Computed values

With optB88-vdW//rev-vdW-DF2, we obtain for the reaction Ru(CH3)Cp(CO)2(g) + 14 O3(g) → Ru(s) + 8 CO2(g) + 4 H2(g) + 14 O2(g) (remark: this method missed its lab check, putting depositions too far uphill) a ΔE_rxn (electronic) of -47.81 eV, a Gibbs free energy change at 200 °C for gaseous reactants and products each at 1 bar of -55.14 eV, a Gibbs free energy change at 300 °C for gaseous reactants and products each at 1 bar of -56.59 eV and a Gibbs free energy change at 400 °C for gaseous reactants and products each at 1 bar of -58.01 eV. With optB88-vdW//rev-vdW-DF2, we obtain for the reaction Rh(CH2CHCH2)3(g) + 6 chd(g) → Rh(s) + 6 C6H6(g) + 3 CH3CHCH2(g) + 9/2 H2(g) (chd: 1,3-cyclohexadiene) (remark: this method missed its lab check, putting depositions too far uphill) a ΔE_rxn (electronic) of -3.31 eV, a Gibbs free energy change at 200 °C for gaseous reactants and products each at 1 bar of -8.37 eV, a Gibbs free energy change at 300 °C for gaseous reactants and products each at 1 bar of -9.22 eV and a Gibbs free energy change at 400 °C for gaseous reactants and products each at 1 bar of -10.08 eV. Calculations on the reaction MoH2(EtCp)2(g) + 4 CH3CH2OH(g) → Mo(s) + 4 CH3CHO(g) + 7 C2H4(g) with rev-vdW-DF2 (remark: this method missed its lab check, putting depositions too far uphill) yield a ΔE_rxn (electronic) of 6.04 eV, a Gibbs free energy change at 200 °C for gaseous reactants and products each at 1 bar of 0.44 eV, a Gibbs free energy change at 300 °C for gaseous reactants and products each at 1 bar of -0.60 eV and a Gibbs free energy change at 400 °C for gaseous reactants and products each at 1 bar of -1.62 eV.